Simulation summary

amorphous Ga2O3, reaction Ga-O + HCl → Ga-Cl + H-O of one molecule with one Ga-O bond, at one 1.84 Å bond picked for a low transition state, with the attacked Ga bonded to 4 O, and the leaving O to 3 Ga at angles of 94° and 118° to the bond by r2SCAN on r2SCAN+rVV10 geometries (remark: the same calculation in r2SCAN+rVV10 missed its lab check on reaction energies; a learned potential made the glass; other bonds change too; the search is unsure in glasses with a metal; the molecule splits at another bond first; the attacked bond doesn't fully break) → E(product) − E(empty glass) − E(free molecule) -0.11 eV
O3* → O2* + O* on Rh(211) already carrying 2.8 × 10¹⁴ CH2CHCH2/cm², 1.07 nm² cell by RPBE//rev-vdW-DF2 (remark: not checked against measurements; an adsorbed state may be short-lived; it may split as it lands; the layer rearranges into a higher form than its reference, and a lower one may exist) → reaction energy for separately adsorbed reactants and products -2.24 eV
NH3* → NH2* + H* on Ru(10-15) already carrying 8.9 × 10¹⁴ NH/cm², 1.35 nm² cell by r2SCAN+rVV10//rev-vdW-DF2 (remark: not checked against measurements) → reaction energy for separately adsorbed reactants and products -0.34 eV
amorphous phase of GeSe, reaction Ge-Ge + NH3 → Ge-NH2 + H-Ge of one molecule with one Ge-Ge bond, at one 2.5 Å bond picked for a low transition state, with the attacked Ge bonded to 4 Ge, and the leaving Ge to 3 Se and 1 Ge at angles of 92°, 93° and 148° to the bond by r2SCAN+rVV10 (remark: this method missed its lab check on reaction energies; a learned potential made the glass; other bonds change too) → E(product) − E(empty glass) − E(free molecule) 0.45 eV
the reaction AlH(dmap)* → AlH* + dmap* on Al/Cu-terminated θ-CuAl2(101), dmap: 1-dimethylamino-2-propoxide by rev-vdW-DF2 (remark: this method puts whole depositions too far uphill) → reaction energy for separately adsorbed reactants and products 0.55 eV
elementary step *SiCl3F → *SiCl2F + *Cl on the Ni/Si-terminated (010) facet of NiSi in the cell setting with b < a < c by optB88-vdW//rev-vdW-DF2 (remark: not checked against measurements) → reaction energy for separately adsorbed reactants and products -1.09 eV
clean GaN(10-10) surface, etch step SOCl2(g) → Cl (on 1 Ga) + SOCl (on 1 Ga and 1 N) (SOCl2 breaking its S-Cl bond), 0.99 nm² cell by RPBE//r2SCAN+rVV10 (remark: not checked against measurements; a lower product lies off this path) → ΔE (separated reactants → product) -2.30 eV
InN(0001) with co-adsorbed H on surrounding sites, reaction N2H4(g) + CH3* → N2H3* + CH4(g) (exchange with a surface group; the molecule's H atom bonds to the surface group's C atom, and the rest of the molecule stays on the surface) at a surface In atom, H on three top atoms in four, a neighbouring In bears H, 1.30 nm² cell by rev-vdW-DF2//r2SCAN+rVV10 (remark: not checked against measurements; its electronic state is in doubt) → reaction energy after desorption of the gaseous product, relative to the separated reactants -0.47 eV, desorption energy of the gaseous product 0.20 eV
the reaction CH2C(CH2)NCCH2* → CH2CNCCH2* + CH2* on Co/Si-terminated CoSi2(110) by RPBE//rev-vdW-DF2 (remark: not checked against measurements) → reaction energy for separately adsorbed reactants and products -0.11 eV
the reaction Al(Me-amd)(C2H5)* → Al(C2H5)* + Me-amd* on Al-terminated Ni2Al3(10-11), Me-amd: N,N'-dimethylacetamidinate by rev-vdW-DF2 (remark: this method puts whole depositions too far uphill) → reaction energy for separately adsorbed reactants and products 0.00 eV
β-phase ZrF4(100) with a single added ZrF4 unit, ligand transfer F* + AlCl(CH3)2 → CH3* + AlFCl(CH3), which hands CH3 to the added Zr atom (originally bonded to 6 F), 1.54 nm² cell by ωB97M-V//r2SCAN+rVV10 (remark: not checked against measurements; a surface atom is also pulled from its site; the product has a lower form) → ΔEr from isolated reactants to desorbed products 1.46 eV, product desorption energy 2.86 eV
decomposition of surface-bound HCOOH to surface-bound HCOO and H on Ir(111) with 7.8 coadsorbed Cl atoms per nm², 1.03 nm² cell by rev-vdW-DF2 (remark: not checked against measurements; the search may have missed a lower arrangement of the layer) → reaction energy for separately adsorbed reactants and products 0.14 eV
reaction Hf(CH3)2Cp2* → Hf(CH3)2(Cp)* + (Cp)* on Si-terminated HfSi(210) (axes b < c < a) by r2SCAN+rVV10//rev-vdW-DF2 (remark: this method puts whole depositions too far uphill) → reaction energy for separately adsorbed reactants and products -1.16 eV
surface reaction Zr(C2H4)Cl3* → ZrCl3* + C2H4* over Al-terminated D0_23-ZrAl3(110) by rev-vdW-DF2 (remark: this method puts whole depositions too far uphill) → reaction energy for separately adsorbed reactants and products 0.56 eV
reaction Mo(N(CH3)2)3(NH3)* → Mo(HN(CH3)2)(N(CH3)2)2(NH2)* on Mo/N-terminated β-Mo2N(001) by optB88-vdW//rev-vdW-DF2 (remark: this method puts whole depositions too far uphill) → reaction energy for separately adsorbed reactants and products -0.65 eV
clean AlN(0001)-(2×2) surface with Al adatoms, reaction N2H4(g) → NH2* + NH2* (dissociative adsorption; NH2 goes to the Al adatom and NH2 to the Al rest atom) at an adatom and the nearest rest atom (bare Al and bare Al), 1.00 nm² cell by HSE06-D3(BJ)//r2SCAN+rVV10 (remark: not checked against measurements) → reaction energy ΔE, separated reactants → product -4.97 eV